Simulation summary

| formula | symmetry | system | theory | remark | substitution energy [eV] |
|---|---|---|---|---|---|
| NiIn2Te4 | I-4, #82 | Fe_Ni, 1 out of 5 | r2SCAN+rVV10 | doubtful: it includes the strain energy of another functional's geometry | -1.19 |
| Y3Ni6Al2 | Im-3m, #229 | La_Y, 1 out of 12 | PBEsol | - | 0.61 |
| Ti4MoRu3 | P4/mmm, #123 | Hf_Ti (next to 8 Ru), 1 out of 16 | MS-PBEl | doubtful: it includes the strain energy of another functional's geometry | 0.13 |
| In3GaSe4 | R3m, #160 | Bi_Se (site 3 of 4), 1 out of 16 | rVV10 | - | 1.53 |
| fcc Cu | - | Cd_Cu, 1 out of 27 | r2SCAN | doubtful | 0.49 |
| NbAu2 | P6/mmm | Na substituting for Nb, 1 in 9 | HSE06 | doubtful | 0.70 |
| chalcopyrite CuInSe2 | - | Sb_In, 1 out of 8 | r2SCAN+D3(BJ) | doubtful: it includes the strain energy of another functional's geometry | 2.13 |
| B4P2AsSb | Pmm2, #25 | Ga_B (next to 2 P and 2 Sb), 1 out of 16 | MACE-MPA-0 (machine-learned potential) | - | 0.63 |